{"compound": "amorphous Si2N2O with 1.7 NH2, 3.4 OH and 3.4 NH per nm²", "system": "etch step (*N)(*O)2Si(NH2) + HF(g) + H2O(g) → (*N)(*O)SiF(NH2) + *OH + H2O(g) (HF breaking the Si-O back bond, with H2O as the proton's relay), at the Si that starts bonded to O at 1.63, O at 1.64, N at 1.71 and N at 1.72 Å, whose 1.63 Å bond breaks, 1.18 nm² cell", "method": "rev-vdW-DF2//r²SCAN+rVV10", "remark": "not checked against measurements; a better way to the gas may need less; its edge-sharing tetrahedra may be unusually reactive; one patch of a glass that a learned potential made; one site of one small amorphous model; the surface is metastable, as it has a lower form", "desorption energy of the gaseous product [eV]": 0.91}
{"compound": "a Si dangling bond (backed by two C and one O) near the interface of SiO2 on 3C-SiC(001)", "system": "0.8 Å into the 3C-SiC from interface 1, total charge 0, reaction: Si• + H2 → Si-H + H", "method": "LC-ωPBE", "remark": "one path at one site in one model; may include a change elsewhere in the stack; the products have a lower arrangement; the same calculation in HSE06 missed its lab check", "energy of the final state relative to the neutral dangling bond alone and H2 in the gas [eV]": 1.46}
{"compound": "monoclinic ZrO2", "space_group": "P21/c", "system": "Tc on Zr's site, charge -1, spin 1, about C1 symmetry, nucleus: Zr with 7 O at 2.05 to 2.27 Å, 3.18 Å from the atom with the most spin", "method": "PBEsol on HSE06 geometries", "remark": "hardly checked against measurements for such a metal; the isotropic part lacks core polarization", "axial ⁹¹Zr hyperfine coupling b (A∥ = a + 2b) [MHz]": -0.52}
{"compound": "rock salt MgO", "system": "Hg_Mg, charge -1, spin 1/2, about Oh symmetry, nucleus: Mg with 6 O at 1.93 to 2.13 Å, 4.29 Å from the atom with the most spin, mean of 6 alike", "method": "DD-PBE0 on HSE06 geometries", "remark": "the isotropic part lacks core polarization", "isotropic ²⁵Mg hyperfine coupling a [MHz]": -6.03, "axial ²⁵Mg hyperfine coupling b (A∥ = a + 2b) [MHz]": -0.33}
{"compound": "NH2/NH-terminated a-Si3N4 (4.3 NH2 nm⁻², 4.3 NH nm⁻²)", "system": "etch step (*N)Si(OH)3 + H2O(g) → *NH + Si(OH)4(g) (H2O breaking the last Si-N back bond, with a neighbouring group of the surface as the proton's relay; once the site has reacted with 2 H2O), at the Si atom initially coordinated to three O at 1.63, 1.64 and 1.64 Å and one N at 1.71 Å, breaking the 1.71 Å bond, 1.16 nm² supercell", "method": "HSE06-D3(BJ)//r²SCAN+rVV10", "remark": "not checked against measurements; a better way to the gas may need less; its edge-sharing tetrahedra may be unusually reactive; one patch of a glass that a learned potential made; one site of one small amorphous model; the surface is metastable, as it has a lower form", "desorption energy of the gaseous product [eV]": 1.21}
{"compound": "ferroelectric orthorhombic HfO2", "system": "N_O–Al_Hf complex, charge +1, spin 1/2, on the O site with 3 Hf at a mean 2.10 Å, about C1 symmetry, nucleus: Al with 4 O at 1.81 to 2.02 Å and 1 N at 1.93 Å, part of the defect, 1.93 Å from the atom with the most spin", "method": "PBEsol on HSE06 geometries", "remark": "the electron may be partly the host's own", "quadrupole coupling eQVzz/h of ²⁷Al [MHz]": -10.2, "net spin on the atom (in its Voronoi cell) [electrons]": -0.003}
{"compound": "Mo(110)/a-Al2O3/Mo(110) (+6.2 O/nm²)", "system": "Al atom (bonded to 3 O at 1.72 to 1.77 Å and 1 C at 1.89 Å; bonded to the added C; 2.8 Å into the amorphous Al2O3 from the electrode's outer plane) at C on O's site (0.9 Å outside the electrode's outer plane) in a stack", "method": "PBEsol ΔSCF on r²SCAN geometries", "remark": "atoms' shifts narrowly missed their lab check; one small model of the interface; the stack has a lower, rebuilt form; includes a wider rearrangement of the stack; atoms move off their sites; the shift's zero is unsure by a few tenths of an eV; the frozen core made Al's shifts 12% off in test molecules", "core-level Al 2p binding-energy shift (relative to the mean line 3 to 5.5 Å from the metal in the amorphous Al2O3 without the defect) [eV]": -1.72, "initial-state part of the Al 2p shift (relative to the mean line 3 to 5.5 Å from the metal in the amorphous Al2O3 without the defect) [eV]": -1.16, "final-state (screening) part of the Al 2p shift (relative to the mean line 3 to 5.5 Å from the metal in the amorphous Al2O3 without the defect) [eV]": -0.56}
{"compound": "H loss from Ta(CH3O)2(NH2)* to give Ta(CH3O)2(NH)* and H* on the N-terminated (10-11) facet of epsilon-TaN", "method": "rev-vdW-DF2", "remark": "this method puts whole depositions too far uphill", "reaction energy (each species adsorbed separately) [eV]": -1.52}
{"compound": "Cd-substituted wurtzite ZnO (25% cation-site substitution)", "system": "(0001) film, +2% biaxial strain, one Zn36Cd12O48 SQS, lowest-barrier unconstrained switching path found, 48 f.u.", "method": "DFT-PBEsol", "remark": "not checked against measurements", "switching barrier [meV per formula unit]": 45.0}
{"compound": "ordered Sc0.125Al0.875N", "space_group": "Cm", "system": "Bi replacing Al, an ordered alloy, on the 2a site with 4 N neighbours at a mean 1.91 Å", "method": "DD-RSH-CAM", "remark": "spin-orbit coupling matters here, and is left out", "transition level above valence band (+2/+1) [eV]": 2.38, "transition level below conduction band (+2/+1) [eV]": 3.62, "transition level above valence band (+1/0) [eV]": 2.93, "transition level below conduction band (+1/0) [eV]": 3.08}
{"compound": "reaction H3PO4 + Si(OH)2(OSiH3)(CH2CH2CF3) → Si(OH)2(CH2CH2CF3)(OP(O)(OH)2) + SiH3(OH) in aqueous solution", "system": "solutes in molecular (undissociated) form, 1 M in pure water, implicit solvation only", "method": "r²SCAN-D4/SMD//B3LYP-D4", "remark": "checked against only a few measurements", "Gibbs energy of reaction at 25 °C [kJ/mol]": 11.4}
{"compound": "oxygen-modified germanium (100) (starting surface: clean, p(2×2) asymmetric dimers, amount added: 3.1 atoms/nm²)", "system": "recoil ejection of Ge from the surface, kick along the outward normal to the Ge atom, which has 1 Ge-Ge and 3 Ge-O bonds to the surface and is outermost, 1.28 nm² cell at 0 K", "method": "r²SCAN+rVV10 on r²SCAN geometries", "remark": "the same calculation in r2SCAN missed its lab check on differences between elements' cohesive energies", "frozen-atom removal energy (to take neutral Ge far away with every atom frozen) [eV]": 7.46}
{"compound": "hydroxylated rutile SnO2(110) with 4.7 on-top OH and 4.7 bridging OH per square nanometre", "system": "reaction O-Sn(iPr)(NMe2)2* + H2O → O-Sn(iPr)(NMe2)(OH)* + HNMe2 (co-reactant's ligand exchange; following O-H* + Sn(iPr)(NMe2)3 → O-Sn(iPr)(NMe2)2* + HNMe2; the grafted Sn is bonded to one O of the surface), surface cell area 1.29 nm²", "method": "RPBE//r²SCAN+rVV10", "remark": "r2SCAN+rVV10 missed its lab check on barriers; a lower path may exist; other bonds change too; sensitive to the slab's thickness", "reverse barrier (from the adsorbed products) [eV]": 0.63, "overall barrier (largest rise from any state to a later one, desorption included) [eV]": 0.59}
{"compound": "a-GaZnO (Ga:Zn = 1:1)", "system": "O atom (neighbours Ga at 1.79 Å (which has 4 O), Zn at 1.92 Å (4 O), Zn at 1.97 Å (4 O); 2.52 Å from the defect) at an O vacancy holding one H (charge -1; as H on metal; the missing O was bonded to 2 Ga and 1 Zn; nearest metals Ga at 1.2 Å, Ga at 1.8 Å, Zn at 2.1 Å, Ga at 3.4 Å and Ga at 3.7 Å)", "method": "LAK on r²SCAN geometries", "remark": "such values missed their lab check; a learned potential made the glass; metals trap two of the electrons; the sign means little, as η is near 1", "quadrupole coupling C_Q of ¹⁷O [MHz]": -6.04, "field-gradient asymmetry η": 0.95}
{"compound": "CuCl2(001) surface", "system": "top Cu atom (originally bonded to 4 Cl) carrying 2 NMe2 (the surface has 2 Cl fewer), surface unit cell of 1.67 nm²", "method": "r²SCAN+rVV10", "remark": "a lower magnetic state may exist; a state may be metastable; another spin state is close in energy; its electronic state is in doubt", "Bader charge of the Cu atom [e]": 0.99, "total Bader charge of the ligands [e]": -0.53, "outward displacement of the Cu atom [Å]": 0.72, "length of the Cu atom's shortest bond to the surface [Å]": 2.35, "number of the Cu atom's remaining bonds to the surface": 3}
{"compound": "a-InGaO (In:Ga = 3:1)", "system": "O atom (neighbours Ga at 1.88 Å (which has 4 O), In at 2.17 Å (5 O), In at 2.19 Å (6 O), In at 2.29 Å (6 O)), melt-quench model no. 5, without defects, 1 eV smearing, energy calibration from the experimental ZnO peak position", "method": "LAK with a full core hole on r²SCAN geometries", "remark": "not checked against measurements; a learned potential made the glass", "peak cross-section of the O K-edge absorption (1st of 3 peaks) [Mb]": 1.13, "peak cross-section of the O K-edge absorption (2nd of 3 peaks) [Mb]": 0.84, "peak cross-section of the O K-edge absorption (3rd of 3 peaks) [Mb]": 0.50}
{"compound": "Mo((CH3)3CN)2Cl2 adsorbed on Mo(110) precovered with 24.0 B per nm²", "system": "1.75 nm² surface supercell", "method": "rev-vdW-DF2", "remark": "this method missed its lab check on clean surfaces; an adsorbed state may be short-lived; the search may have missed a lower arrangement of the layer", "adsorption energy (negative if bound) [eV]": -3.53}
{"compound": "the reaction NH2* → NH* + H* on Al-terminated Ni2Al3(10-11)", "method": "r²SCAN+rVV10//rev-vdW-DF2", "remark": "the same calculation in rev-vdW-DF2 missed its lab check", "activation barrier from the adsorbed reactant [eV]": 1.66}
{"compound": "Si2Ti", "space_group": "Fddd, #70", "system": "Va_Ti–B_i complex, in a hole beside the vacant site, with a the shortest axis and c the longest", "method": "LAK + defect scattering theory", "remark": "not checked against measurements; another form has nearly the same energy", "residual resistivity in the dilute limit (averaged over directions) [μΩ cm per at.%]": 34.3}
{"compound": "fluorine-terminated (101) surface of α-cristobalite SiO2 with 4.9 F atoms/nm²", "system": "C atom (bonded to 3 H and N; one of 4 alike) of intact adsorbed SiMe2(NMe2)2, θ = 0.61 nm⁻²", "method": "HSE06 ΔSCF on r²SCAN+rVV10 geometries", "remark": "its lab check passed, but had no case like this", "core-level C 1s binding energy (from the vacuum level of the adsorbate-free surface, calibrated to one measured line) [eV]": 291.93}
{"compound": "wurtzite GaN", "system": "Ba_Ga, q = -1", "method": "PBEsol (partly with r²SCAN force constants) + T-matrix", "remark": "not checked against measurements; the defect's scattering is probably a little low; a charged defect's resonance can depend on the cell's size; from a small supercell, whose images affect the defect strongly", "lowest resonant phonon-scattering frequency (sharp or broad, from the scattering phase shifts) [THz]": 2.2}
{"compound": "Si(100)-(2×1), with one H on each dimer atom", "system": "reaction Si-H* + Ni(iPr-amd)2 → Si-Ni(iPr-amd)* + HiPr-amd (ligand exchange on a hydrogen-ended surface; iPr-amd = N,N'-diisopropylacetamidinato), 1.18 nm² cell", "method": "RPBE//r²SCAN+rVV10", "remark": "not checked against measurements; a lower path may exist; a spin crossing wasn't calculated", "overall barrier (largest rise from any state to a later one, desorption included) [eV]": 2.70}
{"compound": "α-Al2O3(0001), initially bare, with O replaced by 2 F at 7.3 per nm²", "system": "recoil ejection of AlF from the surface, outward-normal kick to the whole AlF group incl. shared ligands, 2 Al-O, 3 Al-F and 1 F-Al bonds to the surface, Al 1.30 Å below the highest atom, 1.37 nm² cell, 0 K, one trajectory, 8.921 eV recoil", "method": "r²SCAN molecular dynamics", "remark": "may be off, as the trajectory didn't conserve energy well", "gain in potential energy (at 119.73 fs) [eV]": 5.49, "gain in potential energy (at 210.29 fs) [eV]": 5.80}
{"compound": "hexagonal La2O3", "system": "Va_O–Al_La complex, charge -1, spin 1/2, on the O site with 4 La at a mean 2.39 Å, about Cs symmetry, nucleus: La with 6 O at 2.35 to 2.86 Å, 3.83 Å from the atom with the most spin", "method": "DFT-HSE06", "net spin on the atom (in its Voronoi cell) [electrons]": 0.139, "net s spin on the atom (in its PAW sphere) [electrons]": 0.003, "net p spin on the atom (in its PAW sphere) [electrons]": 0.005, "net d spin on the atom (in its PAW sphere) [electrons]": 0.051, "net f spin on the atom (in its PAW sphere) [electrons]": 0.007}